Calculated properties

When an isolated Br solute atom in TiNb2C3 (C2/m, monoclinic) is calculated with r²SCAN, the heat of solution of Br on C's site is 3.54 eV, the heat of solution of Br on C's site at saturation is 4.81 eV and the change of volume by one atom of Br on C's site is 15.8 Å³.
When Ce2PbC2 (C2/c) is calculated with r²SCANh (remark: the magnetic order is undecided), the largest atomic moment is 0.91 μB, the magnetisation is 0.00 T and the lead of parallel spins over the best other order is -8 meV per magnetic atom.
We ran r²SCAN on the (012) face of MnCo3B4 (Pm, monoclinic) and found that its adsorption energy of O by r2SCAN is -0.95 eV, its adsorption energy of N by r2SCAN is -0.48 eV and its adsorption energy of N less that of O by r2SCAN is 0.463 eV.
We ran r²SCAN+rVV10 on In2SnSe4 (Fddd, orthorhombic) and found that its magnetic moment is 0.00 μB per atom.
When YPd (Cmcm, orthorhombic) is calculated with r²SCAN+rVV10, the density is 7.37 g/cm³, the energy above competing phases is -60 meV/atom, the cohesive energy is 5.30 eV/atom and the states at Fermi level is 0.64 per eV per atom.
We ran band alignment in G0W0 (on r²SCAN's bands) on the (10-10) face of wurtzite gallium(III) nitride (P63mc, hexagonal) and found that its margin for making hydrogen at pH 7 by G0W0 is 0.56 eV, its margin for making oxygen at pH 7 by G0W0 is 1.76 eV and its limiting margin for splitting neutral water by G0W0 at the most stable face is 0.56 eV.
We ran HSE on La2HgO2S2 (C2/m, monoclinic) and found that its calculated band gap is 3.23 eV.
When Rb16Fe15PtF48 (Fmmm, orthorhombic) is calculated with r²SCAN+U, the calculated band gap is 1.03 eV.
When CdSnGeAsP (P1, triclinic) is calculated with r²SCAN, the density is 5.63 g/cm³, the energy above competing phases is 99 meV/atom, the cohesive energy is 2.95 eV/atom and the states at Fermi level is 0.04 per eV per atom.
When PrMnO4 (P21/c, monoclinic) is calculated with HSE (remark: 4f levels left out), the calculated least direct gap is 2.97 eV.
We ran r²SCAN+rVV10 on NiC8O2N6H12S2 (P21/c, monoclinic) and found that its shear modulus is 5 GPa and its Young's modulus is 13 GPa.
We ran r²SCAN on Ca2LaSnN (P4/mmm) and found that its magnetic moment is 0.00 μB per atom.